{"formula": "amorphous SiO2 with 4.1 OH per nm²", "case": "etch step (*O)SiF3 + HCl(g) → *OH + SiClF3(g) (HCl breaking the last Si-O back bond; once the site has reacted with 2 HF), at a site where one Si atom starts bonded to F at 1.57, F at 1.57, F at 1.57, O at 1.59 Å, 1.45 nm² cell", "xc": "transition-state theory on ωB97M-V//r2SCAN+rVV10", "remark": "r2SCAN+rVV10 missed its lab check on barriers; one patch of a glass that a learned potential made; one site of one small amorphous model; the surface is metastable, as it has a lower form", "log10 of the reaction rate per free site (s⁻¹) from the gas at 1 Torr and 25 °C": -15.5, "log10 of the reaction rate per free site (s⁻¹) from the gas at 1 Torr and 250 °C": -8.0, "log10 of the reaction rate per free site (s⁻¹) from the gas at 1 Torr and 600 °C": -4.0, "log10 of the unimolecular rate constant in s⁻¹ at 25 °C, adsorbed state to transition state": -13.0, "log10 of the unimolecular rate constant in s⁻¹ at 250 °C, adsorbed state to transition state": -2.2, "log10 of the unimolecular rate constant in s⁻¹ at 600 °C, adsorbed state to transition state": 3.5}